Computed values

2H-MoS₂ (P63/mmc) with 6.25% of the S atoms replaced by Se (2.3×10²¹ cm⁻³), layered crystal in bulk form, neutral dopant superlattice, r2SCAN+rVV10 cell parameters of the undoped host, SOC excluded by TASK on r2SCAN+rVV10 geometries (remark: not checked against measurements) -> energy of the conduction valley at K relative to the valley between Γ and K (undoped host) -0.072 eV, change on doping in the energy of the conduction valley at K relative to the valley between Γ and K 0.062 eV
2H-MoS₂ (P63/mmc) with a substitutional Cl_S density of 7.7×10²⁰ cm⁻³ (2.08% of the S sublattice), bulk layered material, dopants in the neutral charge state, periodically repeated, pristine-host r2SCAN+rVV10 cell, Cs (m) point symmetry at the dopant site, without SOC by TASK on r2SCAN+rVV10 geometries (remark: not checked against measurements; another form is close in energy, and other methods may prefer it) -> energy of the conduction valley at K relative to the valley between Γ and K (undoped host) -0.072 eV, change on doping in the energy of the conduction valley at K relative to the valley between Γ and K 0.006 eV